calcite-type scandium borate / HSE06 with spin-orbit coupling where it matters, at 300 K / conduction-band DOS effective mass from HSE06: 2.95 m_0
cadmium pyroniobate (Fd-3m) / HSE06 with spin-orbit coupling where it matters, at 300 K / conduction-band DOS effective mass from HSE06: 0.37 m_0
Ba3Bi2O8 (R-3m) / HSE06 with spin-orbit coupling where it matters, at 300 K / conduction-band DOS effective mass from HSE06: 0.40 m_0
ferroelectric strontium bismuth tantalate / HSE06 with spin-orbit coupling where it matters, at 300 K / conduction-band DOS effective mass from HSE06: 0.94 m_0
orthorhombic perovskite lanthanum yttrium oxide / HSE06 with spin-orbit coupling where it matters, at 300 K / conduction-band DOS effective mass from HSE06: 3.49 m_0
Sr3Nd4O9 (Cc) / HSE06 with spin-orbit coupling where it matters, at 300 K (remark: without spin-orbit coupling) / conduction-band DOS effective mass from HSE06: 1.95 m_0
gamma-magnesium orthogermanate / HSE06 with spin-orbit coupling where it matters, at 300 K / conduction-band DOS effective mass from HSE06: 0.35 m_0
Ac3UO7 (Cmcm) / HSE06 with spin-orbit coupling where it matters, at 300 K (remark: without spin-orbit coupling) / conduction-band DOS effective mass from HSE06: 4.18 m_0